First-principles data

| formula | space group | method | result |
|---|---|---|---|
| Al2YLaO6 | P-3m1 | PBE | elastic constant C13 136.7 GPa; elastic constant C33 256.3 GPa; elastic constant C44 112.8 GPa |
| SnSi4C5 | P3m1 | GFN1-xTB (tight binding) | elastic constant C13 80.28 GPa; elastic constant C33 421.7 GPa; elastic constant C44 92.60 GPa; Poisson's ratio (Hill average) 0.246; Vickers hardness (empirical estimate) 18.40 GPa; longitudinal speed of sound in a polycrystal 9.336 km/s |
| HSe | P41212 | rev-vdW-DF2 | elastic constant C13 9.29 GPa; elastic constant C33 18.66 GPa; elastic constant C44 12.19 GPa; Poisson's ratio (Hill average) 0.271 |
| ZnSiN2 | R-3m | optB88-vdW | elastic constant C13 70.26 GPa; elastic constant C33 447.4 GPa; elastic constant C44 57.15 GPa; Poisson's ratio (Hill average) 0.270; longitudinal speed of sound in a polycrystal 8.108 km/s; transverse speed of sound in a polycrystal 4.550 km/s |